| crystal | symmetry | case | functional | remark | result |
|---|---|---|---|---|---|
| extra Pb atom in porous organosilicate glass (SiCOH) with two methyl groups to three Si | - | for q = +1, averaged over cells with only the lowest-energy site of each counted | r2SCAN meta-GGA | this method missed its lab check; the glass is a bond-switching model | distance from Pb to its nearest atom 2.56 Å |
| Si | Fd-3m | lead replacing silicon at the Frank partial dislocation bordering an inserted extra plane, Burgers vector 1/3⟨111⟩, line along ⟨110⟩, fault plane (111), core structure: 5/7 ring, with every atom fourfold, one defect per 15.4 Å of line | r2SCAN meta-GGA | - | distance from Pb to its nearest atom (in the bulk, charge 0) 2.58 Å; Löwdin charge of Pb (in the bulk, charge 0) 0.08 e; relaxation volume (in the bulk, charge 0) 14.3 Å³ |